Simulation summary

| crystal | space group | system | method | remark | result |
|---|---|---|---|---|---|
| (11-20) N3ScY2 surface | P-3m1, trigonal | d_slab = 10.0 Å | HSE06 | - | conduction band minimum below the vacuum level 1.90 eV |
| AgAs4Cu3Sr2 | C222, orthorhombic | substitutional Li on the Cu site (Li_Cu) (4-fold site), on 1 of 9 sublattice sites | r2SCAN+D3(BJ) | - | DOS within ~0.4 eV of EF 0.320 states/eV per atom |
| MgSSe2Te3Zn5 | Pm, monoclinic | - | SevenNet-l3i5+D3(BJ) (machine-learned potential) | - | bulk elastic modulus 56 GPa |
| CuMg2Sc3 | P4/mmm, tetragonal | - | SevenNet-l3i5 (machine-learned potential) | - | volume per atom 21.3 Å3/atom |
| (101) Bi3Pd4 surface | I4/mmm, tetragonal | d_slab = 7.0 Å | r2SCAN | - | DOS within ~0.2 eV of EF 0.451 states/eV per atom |
| GeRu2Ti | Fm-3m, cubic | - | WC | doubtful: it includes the strain energy of another functional's geometry | formation enthalpy -0.71 eV/atom |
| HfN2Zr | Pmmn, orthorhombic | - | PET-OMat-S (machine-learned potential) | - | lowest optical-branch frequency at the BZ center (negative for an imaginary mode) 109.6 cm-1 |
| In3GaP4 | I-42m | neutral Cu interstitial, 32-atom cell | r2SCAN | - | maximum host-atom displacement Δr_max 0.078 angstrom |
| (001) O5Ti4 surface | I4/m, tetragonal | d_slab = 4.1 Å | r2SCAN | - | E_vac − EF 2.26 eV |
| S4SnZr | Pmn2_1, orthorhombic | substitutional Mo on the Sn site (Mo_Sn), on 1 of 4 sublattice sites | HSE06 | doubtful: it includes the strain energy of another functional's geometry | substitutional energy -0.14 eV |
| monoclinic cobalt metagermanate | - | neutral vacancy on the O sublattice (V_O) (site 2 of 3), 40-atom supercell | r2SCAN | - | net magnetic moment of the simulation cell (spin only) 24 Bohr magnetons; largest local spin magnetic moment μ_spin 2.651 Bohr magnetons |
| CaGa3Ru2 | Cmcm, orthorhombic | substitutional Co on the Ru site (Co_Ru), on 1 of 8 sublattice sites | PBEsol | - | DOS within ~0.4 eV of EF 0.593 states/eV per atom |
| (010) GdO4Sr2 surface | Pbam, orthorhombic | d_slab = 5.0 Å | HSE06 | - | magnetization M 0.86 μB per atom |
| (010) Ga2Ni4SrY2 surface | C2/m, monoclinic | d_slab = 8.1 Å | HSE06 | - | computed E_gap 0.00 eV |
| FeIr2Pd | R-3m | - | HSE06 | - | computed E_gap 0.00 eV |
| (11-20) NSSc2 surface | P6_3/mmc, hexagonal | d_slab = 8.3 Å | HSE06 | - | computed E_gap 0.00 eV |